Simulation summary

| crystal | space group | functional | result |
|---|---|---|---|
| BaCuGaGe₂ | I4̄m2, No. 119 | r2SCAN+SOC | enthalpy of formation -0.4 eV per atom |
| ZnTiO₃ (zinc metatitanate) | Pnma, No. 62 | rigid-ion Morse (force field) | cell volume per atom 10 Å³ per atom |